ZnF2 in Pbcn, electrons
functional: HSE06 + SOC
thermoelectric power at 600 K and a carrier density of 1e+18 cm⁻³: -480 μV K⁻¹
thermoelectric power at 600 K and a carrier density of 1e+19 cm⁻³: -285 μV K⁻¹
thermoelectric power at 600 K and a carrier density of 1e+20 cm⁻³: -114 μV K⁻¹